DFT results

formula & symmetry & case & theory & remark & result \\
\hline
orthorhombic Cu₅Ag & Amm2, no. 38 & - & PET-OMAD-S (machine-learned potential) & - & heat of formation 0.1 eV atom⁻¹ \\
trigonal ZrNa₂F₆ & P-31m, no. 162 & Zr_Na[0] center, 27-atom cell & DFT-r2SCAN & - & average outward breathing displacement of the defect's nearest neighbours -0.100 Å; maximum host-atom displacement Δr_max 0.146 Å \\
orthorhombic AlCuPtRu & Pmmm, no. 47 & - & DFT-r2SCAN & - & near-Fermi-level density of states (DOS, window half-width ≈ 0.4 eV) 0.699 states/eV per atom \\
(0 1 0)-oriented triclinic Sn₂VBaF₈ surface & P-1, no. 2 & 11.0 Å film & DFT-r2SCAN & - & calculated Eg 1.0 eV \\
cubic In₃BN₄ & P-43m, no. 215 & Ge_B center, 1 in 8 & DFT-r2SCAN & - & cell length a 4.671 Å; doped-site bond distance d_avg, averaged over the 4 nearest neighbours 1.882 Å; per-atom volume change ΔV/V0 1.928 % \\
Cd5ZnS3Te3 & Cm & Hg substituting for Cd (site 2 of 5), 1 in 15 & DFT-r2SCAN & - & cell length a 16.18 Å; lattice parameter b 4.355 Å; length of lattice vector c 10.19 Å; doped-site bond distance d_avg, averaged over the 4 nearest neighbours 2.669 Å; per-atom volume change ΔV/V0 0.130 % \\
(0 0 1)-oriented monoclinic Ga₃Ag₃Ca surface & P2₁/m, no. 11 & 8.9 Å film & DFT-r2SCAN & - & nearest-neighbor distance averaged over all atoms 2.727 Å; height difference between the highest and lowest nuclei in the film 7.655 Å; shortest nearest-neighbor distance 2.591 Å \\
(1 0 0)-oriented tetragonal NbSr₂O₄ surface & I4/mmm, no. 139 & 4.0 Å film & DFT-PBEsol & - & E_surf 0.9 J m-2 \\
monoclinic SnCd₃Pb₄Se₈ & Pm, no. 6 & Snᵢ[0] center, 32-atom cell & HLE17 & doubtful: a label or description may not fit the structure that was computed & calculated maximum gap around the Fermi energy 0.598 eV; calculated electronic gap between occupied and empty levels 0.000 eV \\
orthorhombic AuRuNb & Cmcm, no. 63 & - & MACE-MPA-0 (machine-learned potential) & - & cell volume per atom 17 A^3/atom \\
Ba₂UZnO₆ & Fm3̄m & neutral Zn antisite on the U site, 40-atom cell & B3PW91 & - & calculated maximum gap around the Fermi energy 2.520 eV; calculated electronic gap between occupied and empty levels 0.000 eV \\
rhombohedral ScYSe₂ & R3m, no. 160 & V_Se[0] center (site 2 of 2), 28-atom cell, from the pure elements & r²SCAN+SOC & doubtful: it includes the strain energy of another functional's geometry & formation energy E_f 4.9 eV \\
(1 0 0)-oriented tetragonal Ti₂ZrScP₂ surface & I4mm, no. 107 & 7.3 Å film & DFT (LDA) & doubtful: it includes the strain energy of another functional's geometry & E_surf 2.3 J m-2 \\
(10-10)-oriented hexagonal GaRuMg₂ surface & P6₃/mmc, no. 194 & 14.9 Å film & optB88-vdW & - & work function Φ 3.8 eV \\
RuNiSi & - & (001) film, about 10 Å thick (on the ordered crystal's own axes), with Co for the outermost Ni & DFT-r2SCAN & - & near-Fermi-level density of states (DOS, window half-width ≈ 0.2 eV) 0.640 states/eV per atom; spin polarisation of the electronic states near the Fermi level -12.44 %; largest on-site spin moment 1.880 μ_B \\
Ba5SrS6 & C2/m & - & DFT-r2SCAN & - & cell volume per atom 32 A^3/atom \\